First-principles data

Within PBEsol, Sc3AlN4 [Pm-3m] is found to have an atomic volume of 10.6 Å³ per atom.
Within r2SCAN, InAlPAs [#156] (uniaxial strain ∥ [1-100]: -3%) is found to have an atomic volume of 23.9 Å³ per atom.
Within HSE06, IrPt2Al2 [C2/m] is found to have a near-Fermi-level density of states (DOS, window half-width ≈ 0.4 eV) of 0.192 states/eV per atom.
Within PBEsol on HSE06 bands+SOC, SrMgSeTe [#160] is found to have a directionally averaged electron mobility at room temperature of 189.4 cm2/V·s, an electron mobility (⊥ c, 300 K) of 180.0 cm2/V·s, a c-axis electron mobility at room temperature of 208.1 cm2/V·s, an isotropically averaged hole mobility (T = 300 K) of 30.61 cm2/V·s, a basal-plane μp at room temperature of 40.83 cm2/V·s and a 300 K hole mobility along the crystallographic c axis of 10.18 cm2/V·s.
Within LDA (VWN), MgAg2Cu [I4/mmm] (+1.2% biaxial strain in the (110) plane) is found to have a near-Fermi-level density of states (DOS, window half-width ≈ 0.2 eV) of 0.298 states/eV per atom and a Fermi velocity averaged over the Fermi surface of 12.06 10⁵ m/s.
Within PBEsol, Zr2WIn [#123] is found to have a theoretical band gap of 0.00 eV.
Within DD-PBE0, AgBO2 [C2/m] is found to have a theoretical band gap of 4.37 eV.
Within PBEsol, Nb3N [#167] is found to have an atomic volume of 14.6 Å³ per atom.
ZrTaRh2 [#123] was studied in SevenNet-0 (machine-learned potential) (remark: doubtful: it relaxed to a cell whose proportions differ from the given one's by over 8%), where its atomic volume equals 17.5 Å³ per atom.
Within LDA, KCsMg2As2 [#99] is found to have a formation energy per atom of -0.73 eV/atom.
TaRh2 [#63] (ε_biax = -3.6% in the (010) plane, all other strains zero) was studied in HISS, where its near-Fermi-level density of states (DOS, window half-width ≈ 0.2 eV) equals 0.421 states/eV per atom, its elastic strain energy equals 86.96 meV atom⁻¹ and its average in-plane stress (σxx + σyy)/2 (tensile > 0) equals -28.38 GPa.
TaRuCu [#107] was studied in PET-MAD-S 1.6 (machine-learned potential), where its frequency of the lowest Γ-point optical mode (negative values denote imaginary frequencies) equals 159.9 cm⁻¹.